## Ni at the Σ7 (21-30)[0001] symmetric tilt grain boundary in hcp Ru, substituting on the most compressed Ru site, one solute atom per 0.61 nm²
DFT (r2SCAN) results
remark: this method missed its lab check
segregation energy relative to a substitutional site in bulk Ru (negative = favorable segregation): -0.46 eV